{"compound": "ordered Hf₀.₅Zr₀.₅O₂", "space_group": "Pc", "system": "Ti–Al complex (TiHf–AlZr), modeled as an ordered alloy", "method": "HSE06", "total spin moment for q = 0 [Bohr magnetons]": 1, "total spin moment for q = -1 [Bohr magnetons]": 0, "total spin moment for q = -2 [Bohr magnetons]": 1, "total spin moment for q = -3 [Bohr magnetons]": 2}
{"compound": "Si-I", "system": "Ni–Ge complex (Niᵢ–Ge_Si)", "method": "HSE06", "remark": "Ge_Si–Ni_i(0) is lower with its parts further apart", "total spin moment for q = 0 [Bohr magnetons]": 0}